First-principles data

At the r2SCAN+rVV10 level, triclinic C12H18N2O3S in P-1, no. 2 shows a single-crystal elastic constant C44 of 8.8 GPa, a single-crystal elastic constant C55 of 6.3 GPa, a single-crystal elastic constant C66 of 4.0 GPa, a single-crystal elastic constant C14 of 0.3 GPa, a single-crystal elastic constant C15 of 4.0 GPa and a single-crystal elastic constant C16 of 1.4 GPa.
At the r2SCAN meta-GGA level, ZnSnTeO6 in P321 shows a single-crystal elastic constant C11 of 282 GPa, a single-crystal elastic constant C12 of 129 GPa, a single-crystal elastic constant C13 of 111 GPa, a single-crystal elastic constant C33 of 200 GPa, a single-crystal elastic constant C44 of 61.0 GPa and a single-crystal elastic constant C14 of 15.6 GPa.
According to r2SCAN meta-GGA, Zr3Ti3Ge2Si in P-62m has a single-crystal elastic constant C11 of 257 GPa, a single-crystal elastic constant C12 of 70.2 GPa, a single-crystal elastic constant C13 of 104 GPa, a single-crystal elastic constant C33 of 187 GPa and a single-crystal elastic constant C44 of 106 GPa.
According to r2SCAN meta-GGA, orthorhombic La2Ga3Ge in Pmm2, no. 25 has a single-crystal elastic constant C11 of 158 GPa, a single-crystal elastic constant C12 of 40.3 GPa, a single-crystal elastic constant C13 of 42.7 GPa, a single-crystal elastic constant C22 of 114 GPa, a single-crystal elastic constant C23 of 40.5 GPa and a single-crystal elastic constant C33 of 170 GPa.
At the r2SCAN+U level, wolframite-type MnReO4 shows a single-crystal elastic constant C46 of -5.0 GPa.
According to r2SCAN+rVV10, MnTa2S6 in P-1 has a single-crystal elastic constant C45 of -0.1 GPa, a single-crystal elastic constant C46 of 0.1 GPa and a single-crystal elastic constant C56 of -12.3 GPa.
According to r2SCAN meta-GGA, hexagonal Ta3SiC2 in P63/mmc, no. 194 has a single-crystal elastic constant C11 of 351 GPa, a single-crystal elastic constant C12 of 210 GPa, a single-crystal elastic constant C13 of 229 GPa, a single-crystal elastic constant C33 of 344 GPa and a single-crystal elastic constant C44 of 192 GPa.
At the r2SCAN meta-GGA level, CaAgSn2S4 in P2/m shows a single-crystal elastic constant C11 of 91.0 GPa, a single-crystal elastic constant C12 of 39.2 GPa, a single-crystal elastic constant C13 of 50.0 GPa, a single-crystal elastic constant C22 of 104 GPa, a single-crystal elastic constant C23 of 47.2 GPa and a single-crystal elastic constant C33 of 97.3 GPa.
At the r2SCAN meta-GGA level, Ir in R-3m shows a single-crystal elastic constant C11 of 683 GPa, a single-crystal elastic constant C12 of 216 GPa, a single-crystal elastic constant C13 of 230 GPa, a single-crystal elastic constant C33 of 676 GPa, a single-crystal elastic constant C44 of 140 GPa and a single-crystal elastic constant C14 of 9.9 GPa.
According to r2SCAN+rVV10, monoclinic Ba2HfS4 in P21/m, no. 11 has a single-crystal elastic constant C11 of 55.3 GPa, a single-crystal elastic constant C12 of 15.8 GPa, a single-crystal elastic constant C13 of 32.3 GPa, a single-crystal elastic constant C22 of 48.8 GPa, a single-crystal elastic constant C23 of 17.2 GPa and a single-crystal elastic constant C33 of 73.0 GPa.
At the r2SCAN meta-GGA level, tetragonal NbP2S8 in P-4n2, no. 118 shows a single-crystal elastic constant C11 of 49.7 GPa, a single-crystal elastic constant C12 of 13.8 GPa, a single-crystal elastic constant C13 of 8.6 GPa, a single-crystal elastic constant C33 of 11.3 GPa, a single-crystal elastic constant C44 of 3.6 GPa and a single-crystal elastic constant C66 of 12.2 GPa.
At the r2SCAN+rVV10 level, orthorhombic CsC2N2I3 in Pmmn, no. 59 shows a single-crystal elastic constant C44 of 9.1 GPa, a single-crystal elastic constant C55 of 2.6 GPa and a single-crystal elastic constant C66 of 2.7 GPa.
At the r2SCAN meta-GGA level, rhombohedral Mg2CoZn3 in R-3m, no. 166 shows a single-crystal elastic constant C11 of 153 GPa, a single-crystal elastic constant C12 of 42.7 GPa, a single-crystal elastic constant C13 of 37.3 GPa, a single-crystal elastic constant C33 of 184 GPa, a single-crystal elastic constant C44 of 59.2 GPa and a single-crystal elastic constant C14 of 11.6 GPa.
According to r2SCAN meta-GGA, orthorhombic CaRh6Sn6 in Immm, no. 71 has a single-crystal elastic constant C11 of 246 GPa, a single-crystal elastic constant C12 of 80.7 GPa, a single-crystal elastic constant C13 of 82.0 GPa, a single-crystal elastic constant C22 of 346 GPa, a single-crystal elastic constant C23 of 83.6 GPa and a single-crystal elastic constant C33 of 247 GPa.
At the r2SCAN meta-GGA level, Gd2HfO5 in Pnma shows a single-crystal elastic constant C11 of 201 GPa, a single-crystal elastic constant C12 of 84.2 GPa, a single-crystal elastic constant C13 of 78.9 GPa, a single-crystal elastic constant C22 of 233 GPa, a single-crystal elastic constant C23 of 98.8 GPa and a single-crystal elastic constant C33 of 211 GPa.
According to r2SCAN meta-GGA, triclinic PtAuF6 in P-1, no. 2 has a single-crystal elastic constant C44 of 18.6 GPa, a single-crystal elastic constant C55 of 18.0 GPa, a single-crystal elastic constant C66 of 12.7 GPa, a single-crystal elastic constant C14 of 8.3 GPa, a single-crystal elastic constant C15 of -2.9 GPa and a single-crystal elastic constant C16 of 2.3 GPa.
According to r2SCAN meta-GGA, tetragonal La6Sn3N2 in I4/mmm, no. 139 has a single-crystal elastic constant C11 of 91.3 GPa, a single-crystal elastic constant C12 of 48.4 GPa, a single-crystal elastic constant C13 of 30.7 GPa, a single-crystal elastic constant C33 of 106 GPa, a single-crystal elastic constant C44 of 22.5 GPa and a single-crystal elastic constant C66 of 45.5 GPa.
At the r2SCAN meta-GGA level, tetragonal silver orthosilicate (Ag4SiO4) in P42/n, no. 86 shows a single-crystal elastic constant C11 of 97.8 GPa, a single-crystal elastic constant C12 of 85.9 GPa, a single-crystal elastic constant C13 of 64.8 GPa, a single-crystal elastic constant C33 of 66.1 GPa, a single-crystal elastic constant C44 of 14.9 GPa and a single-crystal elastic constant C66 of 22.8 GPa.
According to r2SCAN meta-GGA, orthorhombic BaMg4Pd in Pmma, no. 51 has a single-crystal elastic constant C11 of 50.4 GPa, a single-crystal elastic constant C12 of 32.5 GPa, a single-crystal elastic constant C13 of 21.2 GPa, a single-crystal elastic constant C22 of 49.7 GPa, a single-crystal elastic constant C23 of 22.1 GPa and a single-crystal elastic constant C33 of 41.4 GPa.
According to r2SCAN meta-GGA, Li6B4O9 in P21/c has a single-crystal elastic constant C11 of 76.0 GPa, a single-crystal elastic constant C12 of 25.1 GPa, a single-crystal elastic constant C13 of 48.9 GPa, a single-crystal elastic constant C22 of 144 GPa, a single-crystal elastic constant C23 of 36.7 GPa and a single-crystal elastic constant C33 of 182 GPa.
At the r2SCAN meta-GGA level, monoclinic Sc2RhSi2 in C2/m, no. 12 shows a single-crystal elastic constant C11 of 220 GPa, a single-crystal elastic constant C12 of 93.1 GPa, a single-crystal elastic constant C13 of 68.1 GPa, a single-crystal elastic constant C22 of 222 GPa, a single-crystal elastic constant C23 of 86.1 GPa and a single-crystal elastic constant C33 of 233 GPa.
At the r2SCAN meta-GGA level, AgAuIn4 in P4/mmm shows a single-crystal elastic constant C11 of 91.5 GPa, a single-crystal elastic constant C12 of 41.9 GPa, a single-crystal elastic constant C13 of 50.0 GPa, a single-crystal elastic constant C33 of 80.2 GPa, a single-crystal elastic constant C44 of 23.8 GPa and a single-crystal elastic constant C66 of 15.3 GPa.
According to r2SCAN+rVV10, orthorhombic tetrafluoroammonium tetrafluoroborate ((NF4)(BF4)) in Pbcm, no. 57 has a single-crystal elastic constant C11 of 19.6 GPa, a single-crystal elastic constant C12 of 16.4 GPa, a single-crystal elastic constant C13 of 15.1 GPa, a single-crystal elastic constant C22 of 34.8 GPa, a single-crystal elastic constant C23 of 23.2 GPa and a single-crystal elastic constant C33 of 29.3 GPa.
According to r2SCAN meta-GGA, monoclinic BiMgO3 in P21/c, no. 14 has a single-crystal elastic constant C11 of 230 GPa, a single-crystal elastic constant C12 of 107 GPa, a single-crystal elastic constant C13 of 80.4 GPa, a single-crystal elastic constant C22 of 262 GPa, a single-crystal elastic constant C23 of 89.6 GPa and a single-crystal elastic constant C33 of 221 GPa.
At the r2SCAN meta-GGA level, monoclinic Y3CuZn3 in C2/m, no. 12 shows a single-crystal elastic constant C46 of 3.2 GPa.
At the r2SCAN+rVV10 level, triclinic C8H5CuN7O2 in P-1, no. 2 shows a single-crystal elastic constant C44 of 9.2 GPa, a single-crystal elastic constant C55 of 10.2 GPa, a single-crystal elastic constant C66 of 5.6 GPa, a single-crystal elastic constant C14 of -1.0 GPa, a single-crystal elastic constant C15 of 4.8 GPa and a single-crystal elastic constant C16 of 3.5 GPa.
At the r2SCAN meta-GGA level, LaMg11Al in C2/m shows a single-crystal elastic constant C44 of 43.8 GPa, a single-crystal elastic constant C55 of 34.2 GPa, a single-crystal elastic constant C66 of 31.9 GPa, a single-crystal elastic constant C15 of -0.1 GPa, a single-crystal elastic constant C25 of -2.8 GPa and a single-crystal elastic constant C35 of 0.8 GPa.
According to r2SCAN meta-GGA, orthorhombic Mg6Rh5In in Immm, no. 71 has a single-crystal elastic constant C11 of 209 GPa, a single-crystal elastic constant C12 of 80.3 GPa, a single-crystal elastic constant C13 of 57.7 GPa, a single-crystal elastic constant C22 of 143 GPa, a single-crystal elastic constant C23 of 100 GPa and a single-crystal elastic constant C33 of 195 GPa.
At the r2SCAN meta-GGA level, monoclinic Ba3Rh2In4 in C2/m, no. 12 shows a single-crystal elastic constant C44 of 15.6 GPa, a single-crystal elastic constant C55 of 11.2 GPa, a single-crystal elastic constant C66 of 14.7 GPa, a single-crystal elastic constant C15 of 4.0 GPa, a single-crystal elastic constant C25 of 4.4 GPa and a single-crystal elastic constant C35 of 4.1 GPa.
According to r2SCAN meta-GGA, YbPb in P4/mmm has a single-crystal elastic constant C11 of 78.7 GPa, a single-crystal elastic constant C12 of 25.3 GPa, a single-crystal elastic constant C13 of 30.6 GPa, a single-crystal elastic constant C33 of 82.7 GPa, a single-crystal elastic constant C44 of 22.2 GPa and a single-crystal elastic constant C66 of 18.8 GPa.
At the r2SCAN meta-GGA level, tetragonal Ru2NbSn in I4/mmm, no. 139 shows a single-crystal elastic constant C11 of 336 GPa, a single-crystal elastic constant C12 of 183 GPa, a single-crystal elastic constant C13 of 182 GPa, a single-crystal elastic constant C33 of 331 GPa, a single-crystal elastic constant C44 of 91.1 GPa and a single-crystal elastic constant C66 of 149 GPa.
At the r2SCAN meta-GGA level, hexagonal Co5Zn in P-62m, no. 189 shows a single-crystal elastic constant C11 of 315 GPa, a single-crystal elastic constant C12 of 169 GPa, a single-crystal elastic constant C13 of 109 GPa, a single-crystal elastic constant C33 of 380 GPa and a single-crystal elastic constant C44 of 80.1 GPa.